Calculated properties

formula	system	functional	remark	Si 2p3/2 BE (vs. E_vac of the adsorbate-free surface, one-point calibration to experiment) [eV]	silicon 2p3/2 core-electron binding energy shift (ΔCEBE) from the same level in the substrate [eV]
Si(100)-(2×1), with one H on each dimer atom	Si atom (in C4H13N2Si; bonded to H and 2 N, and to Si of the surface) of the adsorbed product of the step Si-H* + SiH(NMe2)3 → Si-SiH(NMe2)2* + HNMe2, coverage 0.85 per nm²	HSE06 ΔSCF on r2SCAN+rVV10 geometries	its lab check passed, but had no case like this; the product may have lower forms	105.02	1.10